Computed values

With GGA-PBEsol, we obtain for AgTe$_2$Se (I4/mmm) (remark: doubtful: the cell and its end members may not have kept one structure) an energy of mixing from AgTe3 and AgSe3 in the Im-3m structure of -25.53 meV/atom.
With r2SCAN meta-GGA, we obtain for AgTeSe$_2$ (I4/mmm) (remark: doubtful: it includes the strain energy of another functional's geometry) an energy of mixing from AgTe3 and AgSe3 in the Im-3m structure of -21.98 meV/atom.